HSE06 + one-dimensional multiphonon theory run on InGaZnO4 in P2/m, Tc on Ga's site, with its cations ordered, net spin 3 μB at charge +1 and 4 μB at charge 0 (remark: other routes probably dominate; such values missed their lab check badly, and real capture can be far faster) finished: hole trapping cross-section at 150 K, direct multiphonon mechanism, trap charge 0 before capture = 9.1e-24 cm², hole trapping cross-section at 450 K, direct multiphonon mechanism, trap charge 0 before capture = 6.5e-22 cm², direct multiphonon rate coefficient for hole capture at T = 300 K into the defect with initial charge q = 0 = 7.4e-16 cm³/s, thermal activation energy of σp near 300 K, hole capture by the defect in charge state 0 = 0.12 eV